We ran a photodiode's simulation (drift-diffusion, with HSE06's gap and AMSET on r2SCAN's bands) on MgIn2S4 [Fd-3m, no. 227] (wavelength: 248, thickness: 2000, diameter: 50, bias: 3, gap: HSE06, bands: semilocal) and found that its bandwidth (BW) as a photodiode is 3.56 GHz, its QE (λ = 248 nm) is 100 %, its bandwidth-efficiency product is 3.56 GHz and its saturation photocurrent density is 199.6 A/cm².
We ran a photodiode's simulation (drift-diffusion, with HSE06's gap and AMSET on r2SCAN's bands) on Ca2CdO2Cl2 [C2/m, no. 12] and found that its bandwidth (BW) as a photodiode is 1.97 GHz, its bandwidth-efficiency product is 1.97 GHz, its saturation photocurrent density is 144.0 A/cm² and its QE (λ = 193 nm) is 100 %.
When ordered CdSe0.25S0.75 [P-4m2, no. 115] (wavelength: 405, thickness: 500, diameter: 20, bias: 1.2, gap: HSE06, bands: semilocal) is calculated with a photodiode's simulation (drift-diffusion, with HSE06's gap and AMSET on r2SCAN's bands), the bandwidth (BW) as a photodiode is 34.90 GHz, the QE (λ = 405 nm) is 99 %, the bandwidth-efficiency product is 34.56 GHz and the saturation photocurrent density is 5777.7 A/cm².
We ran a photodiode's simulation (drift-diffusion, with HSE06's gap and AMSET on r2SCAN's bands) on HfO2 [Pbca] (wavelength: 213, thickness: 1200, diameter: 40, bias: 3, gap: HSE06, bands: semilocal) and found that its bandwidth (BW) as a photodiode is 4.44 GHz, its QE (λ = 213 nm) is 84 %, its bandwidth-efficiency product is 3.73 GHz and its saturation photocurrent density is 2117.7 A/cm².
We ran a photodiode's simulation (drift-diffusion, with HSE06's gap and AMSET on r2SCAN's bands) on CdZnAl4O8 [F-43m] (wavelength: 213, thickness: 1000, diameter: 30, bias: 2, gap: HSE06, bands: semilocal) and found that its bandwidth (BW) as a photodiode is 27.57 GHz, its QE (λ = 213 nm) is 100 %, its bandwidth-efficiency product is 27.57 GHz and its saturation photocurrent density is 3891.4 A/cm².
When ordered La2Sn1.5Ge0.5O7 [R-3m, no. 166] (wavelength: 193, thickness: 1200, diameter: 40, bias: 3, gap: HSE06, bands: semilocal) is calculated with a photodiode's simulation (drift-diffusion, with HSE06's gap and AMSET on r2SCAN's bands), the bandwidth (BW) as a photodiode is 10.93 GHz, the QE (λ = 193 nm) is 100 %, the bandwidth-efficiency product is 10.93 GHz and the saturation photocurrent density is 2003.8 A/cm².